Computed values

Compound & Case & Theory & Remark & Result \\
\hline
gas-phase reaction OCHNCO → HCO + NCO & - & RPBE//PBE0-D3(BJ) & not checked against measurements & reaction enthalpy at 298 K 362.1 kJ/mol \\
the gas-phase addition WOCl4 + N2H4 → W(NH2NH)(OH)Cl4 & - & CCSD(T)//ωB97X-D3(BJ) & not checked against measurements & enthalpy of reaction at 298 K -28.7 kJ/mol \\
the gas-phase reaction Si(tBu)(NMe2)3 → SiH(NMe2)3 + Me2C=CH2 & - & r²SCAN-D4//PBE0-D3(BJ) & not checked against measurements & reaction enthalpy at 298 K 87.0 kJ/mol \\
the gas-phase reaction SiH3CH2CHCH2 → SiH3CHCHCH2 + H & - & optB88-vdW//PBE0-D3(BJ) & not checked against measurements & reaction enthalpy at 298 K 343.7 kJ/mol \\
the gas-phase reaction WO2I2 → WO2I + I & - & ωB97M(2)//PBE0-D3(BJ) & not checked against measurements & reaction enthalpy at 298 K 318.8 kJ/mol \\
gas-phase reaction RuO3 → RuO2 + O & - & r²SCAN+rVV10//PBE0-D3(BJ) & not checked against measurements & reaction enthalpy at 298 K 486.7 kJ/mol \\
Ga(C$_2$H$_5$)$_3$ + CH$_3$OH → Ga(C$_2$H$_5$)$_2$(CH$_3$O) + C$_2$H$_6$ (gas-phase protonolysis) & - & PBE0-D3(BJ)//ωB97X-D3(BJ) & - & enthalpy of reaction at 298 K -89.3 kJ/mol \\
gas-phase reaction Al(CH3)ClF → AlClF + CH3 & - & r²SCAN-D4//PBE0-D3(BJ) & not checked against measurements & reaction enthalpy at 298 K 326.8 kJ/mol \\
gas-phase reaction MoOBr3 → MoOBr2 + Br & - & r²SCAN-D4//PBE0-D3(BJ) & not checked against measurements & reaction enthalpy at 298 K 291.4 kJ/mol \\
the gas-phase ligand exchange TiBr4 + SiH(CH3)3 → TiHBr3 + SiBr(CH3)3 & - & ωB97M-V//ωB97X-D3(BJ) & not checked against measurements & enthalpy of reaction at 298 K 49.3 kJ/mol; Gibbs free energy of reaction at 100 °C and 1 bar 41.6 kJ/mol; Gibbs free energy of reaction at 200 °C and 1 bar 39.0 kJ/mol; Gibbs free energy of reaction at 300 °C and 1 bar 36.2 kJ/mol; Gibbs free energy of reaction at 400 °C and 1 bar 33.3 kJ/mol \\
gas-phase abstraction Ir(MeCp)(chd) + OH → Ir(cyclo[C(CH2)CHCHCHCH])(chd) + H2O & chd: 1,3-cyclohexadiene & ωB97M-V//ωB97X-D3(BJ) & this method missed its lab check on transition metals' reaction enthalpies & enthalpy of reaction at 298 K -100.4 kJ/mol; Gibbs free energy of reaction at 100 °C and 1 bar -102.9 kJ/mol; Gibbs free energy of reaction at 200 °C and 1 bar -103.6 kJ/mol; Gibbs free energy of reaction at 300 °C and 1 bar -104.5 kJ/mol; Gibbs free energy of reaction at 400 °C and 1 bar -105.4 kJ/mol \\
gas-phase reaction vtms → Si(CH3)3 + CH2CH & vtms: vinyltrimethylsilane, SiC5H12 & PBE0-D3(BJ) & not checked against measurements & reaction enthalpy at 298 K 402.3 kJ/mol; ΔS$_{reaction}$ (T = 298 K, P = 1 bar) 176 J/(mol K) \\